{"formula": "RhNiBi₂O₆", "sg": "P2₁/c", "xc": "r2SCAN+U", "density of states at the Fermi energy [per eV per atom]": 0.24}